crystal; space group; functional; crystallographic density Dx [g/cm³]; decomposition energy (negative if stable) [meV/atom]; cohesive energy (E_coh) [eV/atom]; lab value
trigonal BeSO₄; P3₁21, No. 152; r2SCAN; 2.74; 11; 4.99; BeSO4 (tetragonal, I-4): density = 2.443 g/cm³ (298 K)
tetragonal Cu₂PdCl₄; P4/mcc, No. 124; r2SCAN+rVV10; 4.32; 47; 3.21; -